DFT results

Q: What does r2SCAN+rVV10 give for gamma-indium(III) selenide?
A: The shear modulus μ is 14 GPa and the modulus of elasticity is 35 GPa.

Q: What does DFT-r2SCAN give for TaRu in P2/m?
A: The shear modulus μ is 113 GPa and the modulus of elasticity is 296 GPa.
In experiments on TaRu (L1_0, P4/mmm), the Young's modulus is 250 GPa.

Q: What does DFT-r2SCAN give for Pd5Pb3 in Pmmn?
A: The shear modulus μ is 25 GPa and the modulus of elasticity is 71 GPa.

Task: estimate the r2SCAN+U result for GaAs3O9 in C2/c.
Answer: shear modulus μ 36 GPa and modulus of elasticity 91 GPa

Task: estimate the DFT-r2SCAN result for In8W7Se14S8 in R3.
Answer: shear modulus μ 14 GPa and modulus of elasticity 36 GPa

Task: estimate the r2SCAN+rVV10 result for NiPd3Te4Se4 in P3m1.
Answer: shear modulus μ 27 GPa and modulus of elasticity 72 GPa

Q: What does r2SCAN+rVV10 give for Ta24InSe7 in P4mm?
A: The shear modulus μ is 67 GPa and the modulus of elasticity is 168 GPa.

Task: estimate the DFT-r2SCAN result for FeNiBeSi in F-43m.
Answer: shear modulus μ 117 GPa and modulus of elasticity 293 GPa

Task: estimate the DFT-r2SCAN result for Ba3PtZrSe3S3 in Cc.
Answer: shear modulus μ 23 GPa and modulus of elasticity 59 GPa

Task: estimate the DFT-r2SCAN result for GeIrO4 in Cmmm.
Answer: shear modulus μ 116 GPa and modulus of elasticity 303 GPa

Q: What does DFT-r2SCAN give for TiP-type HfAs?
A: The shear modulus μ is 72 GPa and the modulus of elasticity is 184 GPa.

Task: estimate the DFT-r2SCAN result for Ca2TaN3 in Cmc21.
Answer: shear modulus μ 41 GPa and modulus of elasticity 107 GPa